DFT results

Calculations on sodium niobium selenide (Na₃NbSe₄) (space group I4̄3m) with DFT (PBEsol) (remark: without LO-TO splitting) yield a highest optical phonon frequency at Γ of 295 1/cm.
With PBEsol0, we obtain for Ca₄SSe₇Si₂ (space group Pm) ((100)-plane biaxial strain: -0.8%) a calculated smallest direct gap of 3.963 eV.